Calculated properties

Crystal  System  Theory  Remark  lg(k_rev/s⁻¹) at 300 °C, site-normalised, unit coverages
HCOOH* → HCO* + OH* on CO-precovered Ir(111) (3.9 CO/nm²)  periodic surface cell of 1.03 square nanometres  harmonic transition-state theory on RPBE//rev-vdW-DF2  -  10.2
Al(CH3)3* → Al(CH3)2* + CH3* on the (001) face of θ-CuAl2, Al-terminated, with 2.2 hfac nm⁻² preadsorbed  1.83 nm² cell, hfac: hexafluoroacetylacetonate  harmonic transition-state theory on optB88-vdW//rev-vdW-DF2  the same calculation in rev-vdW-DF2 missed its lab check on clean surfaces' barriers; the layer rearranges into a lower form than its reference; the surface itself rearranges; the layer has a lower arrangement that the search missed; counts from the reactant's rearranged layer; the search may have missed a lower arrangement of the layer  4.1